Calculated properties

We ran HSE06 at r²SCAN's lattice on the Se–Cl complex (Se_Si–Cl_i) in c-silicon (Cs geometry, charge q = 0) and found that its Cl-Si bond distance at the defect in the 64-site cell with one k-point is 2.066 Å.
When a Cl atom (in Cl5Si2; bonded to Si; one of 5 alike) of the adsorbed product of the step N-H* + Si2Cl6 → N-Si(SiCl3)Cl2* + HCl (SiCl3 = trichlorosilyl) on (101)-oriented α-cristobalite SiO2 with 4.9 × 10¹⁴ surface NH2 groups/cm² (surface coverage 0.61 nm⁻²) is calculated with r²SCAN+rVV10 (remark: one of several forms of this termination; the surface is metastable, as it has a lower form; the product may have lower forms), the r(Cl-Si) is 2.04 Å and the height above the topmost non-hydrogen atom of the adsorbate-free surface is 4.1 Å.
We ran r²SCAN+rVV10 on a Cl atom (in Cl2HSi; bonded to Si) of reacted SiHCl3 (split into Cl2HSi (on Ga and N) and Cl (on Ga)) on bare GaN(10-10) (coverage 1.01 per nm²) (remark: other products may be lower) and found that its r(Cl-Si) is 2.03 Å and its height above the topmost non-hydrogen atom of the adsorbate-free surface is 2.9 Å.
When a Cl atom (in Cl3Si; bonded to Si) of reacted SiCl4 (split into Cl3Si (on Cu) and Cl (on Cu)) on pristine copper (100) substrate (surface coverage 0.99 nm⁻²) is calculated with r²SCAN+rVV10 (remark: other products may be lower), the r(Cl-Si) is 2.06 Å and the height above the topmost non-hydrogen atom of the adsorbate-free surface is 3.7 Å.
When a Cl atom (in Cl3Si; bonded to Si, and to Si of the surface) of reacted SiCl4 (split into Cl3Si (on C and Si) and Cl (on Si)) on bare 4H-SiC(11-20) (surface coverage 0.93 nm⁻²) is calculated with r²SCAN+rVV10 (remark: other products may be lower), the r(Cl-Si) is 2.15 Å, the r(Cl_ads–Si_surf) is 2.31 Å and the height above the topmost non-hydrogen atom of the adsorbate-free surface is 1.8 Å.
We ran r²SCAN+rVV10 on a Cl atom (in CH3Cl2Si; bonded to Si, and to Ti of the surface; one of 2 alike) of reacted SiMeCl3 (split into CH3Cl2Si (on Si and Ti) and Cl (on Ti)) on bare C54-TiSi2(001) (coverage 0.64 per nm²) (remark: the thin slab distorts; the surface is metastable, as it has a lower form; other products may be lower) and found that its r(Cl-Si) is 2.18 Å, its r(Cl_ads–Ti_surf) is 2.61 Å and its height above the topmost non-hydrogen atom of the adsorbate-free surface is 2.6 Å.